With HSE06 ΔSCF on r2SCAN geometries, we obtain for a hydroxyl's O at interstitial H (charge -1; with two electrons trapped on metals) in low-density non-crystalline InGaZnO4 (mass density 4.75 g/cm³) (remark: a learned potential made the glass; without the cell's charged background, about 0.2 eV higher per unit of positive charge; some sites may ionize in a larger cell; some sites aren't minima in HSE06; some sites include a lasting rearrangement of the glass; most sites are probably less stable than at charge +1) an average O 1s binding energy of the 7 sites bonded to 1 In and 1 Zn minus the average for O in the defect-free film of 0.60 eV and an average O 1s binding energy of the 4 sites bonded to 1 In and 2 Zn minus the average for O in the defect-free film of 1.56 eV. With LAK on r2SCAN geometries, we obtain for an O atom (bonded to 1 Ga and 3 Zn; 3.58 Å from the defect) at interstitial H (charge -1; as H on metal; nearest metals Zn at 1.7 Å, In at 1.9 Å, In at 2.7 Å, In at 3.3 Å and Ga at 3.3 Å) in amorphous multicomponent oxide with In, Ga and Zn cations in a mole ratio of 5:1:3 (remark: such values missed their lab check; a learned potential made the glass; usually not the lowest form at this charge; the sign means little, as η is near 1) a ¹⁷O quadrupole coupling constant (C_Q) of 2.70 MHz.